Computed values

Calculations on gaseous RuCp(allyl)(CO) (name: (allyl)(carbonyl)(cyclopentadienyl)ruthenium) with ωB97M-V//ωB97X-D3(BJ) (remark: not checked against measurements; the ion is at best metastable) yield an EA (adiabatic, to the rearranged anion) of -0.11 eV and a vertical detachment energy of the rearranged anion of 1.89 eV. With RPBE at r2SCAN's lattice, we obtain for a carbon interstitial defect in m-HfO2 (charge +2, C1 symmetry, local vibrational mode: the 3rd highest of 3, mostly of atoms other than the defect's C) (remark: its lab check passed, but had no case like this; may lie within the host's longitudinal optical band) an ω_harm of 825 cm-1.